DFT results

ordered In₀.₅Al₀.₅F₂ (#140) by r2SCAN -> magnetic moment 0.00 μB/atom
Al1 Na5 O4 (#59) by r2SCAN -> magnetic moment 0.00 μB/atom
Ag1 Al1 Cd2 Te4 (#82) by HSE06+D3 -> magnetic moment 0.00 μB/atom
Ag3 Te4 V1 (#215) by r²SCAN+rVV10 -> magnetic moment 0.00 μB/atom
CuInTe2 (Pmc21) by r²SCAN+rVV10 -> magnetic moment 0.00 μB/atom
Au (Cmcm) by r²SCAN+D4 -> magnetic moment 0.00 μB/atom
Sr3U2N6 (C2/m) by r2SCAN -> magnetic moment 0.00 μB/atom
B2 N3 Si1 (#174) by r2SCAN -> magnetic moment 0.00 μB/atom
Ag1 Ba1 Cu1 Se4 Si1 (#82) by r2SCAN -> magnetic moment 0.00 μB/atom
B1 Co16 Fe8 Sn7 (#225) by r2SCAN -> magnetic moment 1.47 μB/atom
Hf1 N4 Ti4 (#87) by r2SCAN -> magnetic moment 0.00 μB/atom
O4 Sn2 Th1 (#139) by r²SCAN+rVV10 -> magnetic moment 0.00 μB/atom
Sr3Lu4O9 (R3) by r2SCAN -> magnetic moment 0.00 μB/atom
Hf2Ta4W2N9 (Amm2) by r2SCAN -> magnetic moment 0.00 μB/atom
K1 Si7 Y6 (#63) by r2SCAN -> magnetic moment 0.00 μB/atom
Cs1 H2 Rb1 S1 Se1 (#11) by r²SCAN+rVV10 -> magnetic moment 0.00 μB/atom
Ba5 Bi1 O7 Sc2 (#123) by r2SCAN -> magnetic moment 0.00 μB/atom
N1 Zr3 (#167) by r2SCAN -> magnetic moment 0.00 μB/atom
Al12 Ga8 Li9 Mg1 N31 Si2 Sr8 (#1) by r2SCAN -> magnetic moment 0.00 μB/atom
O4 Pb1 Ti1 Tl2 (#31) by HSE06 -> magnetic moment 0.00 μB/atom
Lu2 Re2 Ta2 W3 (#139) by r²SCAN+rVV10 -> magnetic moment 0.00 μB/atom
Nb2 Ni1 O6 (#136) by r²SCAN+U+rVV10 -> magnetic moment 0.00 μB/atom
B1 Li1 O4 Zn2 (#82) by r2SCAN -> magnetic moment 0.00 μB/atom
Pt6 Sn1 Sr2 (#225) by PBEsol -> magnetic moment 0.00 μB/atom